water-induced splitting of the Si–N linkage of SiF₃-NHSiH₃ (a molecular model of silicon nitride) in aqueous media, associative route in pure H₂O, 4 explicit waters in addition to the reactants by r²SCAN-D4/SMD//B3LYP-D4 (remark: this method missed its lab check; the change with temperature is unreliable; rough, as its top isn't a saddle; ωB97M-V's Si-N barriers are far below those from measured etch rates) → log10 of the pseudo-first-order Eyring rate constant per bond in s⁻¹ at 80 °C in pure water 8.4, log10 of the pseudo-first-order Eyring rate constant per bond in s⁻¹ at 160 °C in pure water 7.6